Calculations on Heusler InMnPd2 (+0.75% isotropic strain within the (001) plane) with PBEsol (remark: without LO-TO splitting) yield a highest-frequency Γ mode without LO–TO splitting of 190 cm-1.
Calculations on Al2As2InSb (P3m1) with SevenNet-0 (machine-learned potential) yield a c44 of 17.86 GPa, a Hill-averaged Poisson ratio of 0.330, a theoretical Vickers hardness (Hv, empirical model) of 3.096 GPa, a polycrystalline longitudinal elastic wave velocity vl of 4.286 km/s, a polycrystalline shear wave velocity of 2.160 km/s and an elastic Debye temperature θD of 238.2 K.